compound	symmetry	system	method	remark	result
CH3OH* → CH3O* + H* on Ir(111) with 2.5 Me-amd per nm²	-	1.61 nm² cell, Me-amd: N,N'-dimethylacetamidinate	optB88-vdW//rev-vdW-DF2	not checked against measurements	reaction energy (each species adsorbed separately) 0.16 eV
GaN(0001) with three Cl for every four top Ga atoms	-	recoil ejection of GaCl from the surface, kick along the outward normal to the group GaCl as a whole with ligands that it shared with its neighbours, which has 3 Ga-N, 1 Ga-Cl and 1 Cl-Ga bonds to the surface and whose Ga lies 2.12 Å below the highest atom, 1.05 nm² cell at 0 K	r2SCAN	not checked against measurements	frozen-atom removal energy (to take neutral GaCl far away with every atom frozen) 7.63 eV
amorphous In-Zn-O with In:Zn = 1:3	-	Zn atom (with a share of the trapped electrons; neighbours O at 1.97, 2.00 and 2.09 Å; nearest metal Zn at 2.57 Å; 1.78 Å from the defect) at an O vacancy (charge 0; the missing O was bonded to 1 In and 3 Zn; nearest metals Zn at 1.6 Å, Zn at 1.8 Å, Zn at 1.8 Å, In at 2.6 Å and Zn at 3.1 Å)	r2SCAN	a learned potential made the glass	gain of s electrons in the atom's sphere (relative to the same atom without the defect) 0.05
gaseous CaBr2	-	name: calcium dibromide	G0W0@ωB97X-D3(BJ)//ωB97X-D3(BJ)	-	binding energy of occupied level 1 (counted from the highest, with levels of like energy grouped) 10.4 eV
m-HfO2	-	pair made of Nb at the Hf position and the F interstitial (Nb_Hf–F_i), charge -1, spin 1/2, about C1 symmetry, nucleus: Nb with 7 O at 2.02 to 2.35 Å and 1 F at 2.50 Å, part of the defect and with the most spin	r²SCAN on HSE06 geometries	not checked against measurements	quadrupole coupling eQVzz/h of ⁹³Nb 77.2 MHz
Si3H8* on NbSi2(10-12) (Si-terminated) with 5.2 I per nm² pre-adsorbed	-	1.53 nm² cell	rev-vdW-DF2	an adsorbed state may be short-lived	net Bader charge on the adsorbate -0.06 e; work function change on adsorption 0.01 eV; highest harmonic wavenumber of the adsorbate 2161 cm-1
rhombohedral LaAlO3	R-3c	vacancy of Al, net spin 1 μB at charge -2 and 0 μB at charge -3	r²SCAN + one-dimensional multiphonon theory with HSE06 coupling	one charge is never the lowest (negative U); from an extrapolated curve; near or past the s-wave limit, so it only shows fast capture; such values missed their lab check badly, and real capture can be far faster	direct multiphonon capture cross-section at 300 K (hole capture at charge -3) 2.6e-14 cm²
C on Si's site with added H near the interface of pseudomorphic Si0.75Ge0.25 on Si(001)	-	3.4 Å into the Si0.75Ge0.25 from interface 1	HSE06	one site in one model	net spin moment (charge state 0) 1 μB; largest Hirshfeld spin of one atom, on Si (charge state 0) 0.44 μB
the gas-phase protolysis Ga(CH3)3 + (CH3)3CNH2 → Ga((CH3)3CNH)(CH3)2 + CH4	-	-	PBE0-D3(BJ)//ωB97X-D3(BJ)	-	reaction enthalpy at 298 K -62.4 kJ/mol
trigonal YOF	-	Ag interstitial (Ag_i)	r2SCAN	the spin is unsure; a lower state may be missing	unpaired electrons (charge +2) 1; unpaired electrons (charge +1) 0.0; unpaired electrons (charge -1) 0.0; local moment on the Ag atom (charge +2, in its PAW sphere) 0.40 μB
α-cristobalite SiO2(101) surface with 4.9 single silanol groups per nm²	-	band of the O-H stretch of weakly hydrogen-bonded OH bonded to Si (one mode per cell) at the reacting site before the step O-MoCl4* + H2O → O-MoCl3(OH)* + HCl (earlier: MoCl5 binds at O-H and loses Cl as HCl), 1.6 nm² cell	PBEsol	such values missed their lab check in r2SCAN+rVV10	harmonic wavenumber 3494 cm-1
monoclinic ZrO2	P2_1/c	Se at the O position (SeO), charge +3, spin 1/2, on the O site with 3 Zr at a mean 2.09 Å, about C1 symmetry, nucleus: O with 1 Se at 2.04 Å and 3 Zr at 2.15 to 2.35 Å, 2.04 Å from the atom with the most spin	HSE06	this charge is never the stable one	net p spin on the atom (in its PAW sphere) 0.089 electrons